First-principles data

With N12, we obtain for Rb₂K₂Ag₂AsP (space group Pm, No. 6) a ΔHf of -0.2 eV/atom.

With PBEsol, we obtain for ZrV₃C₄ (space group Pmm2, No. 25) a ΔHf of 0.1 eV/atom.

Calculations on YRhAuAg (space group Pmmm, No. 47) with PBEsol yield a ΔHf of -0.6 eV/atom.

With r2SCAN, we obtain for Nb₂Mn₃Si (space group R-3m, No. 166) a ΔHf of -0.3 eV/atom.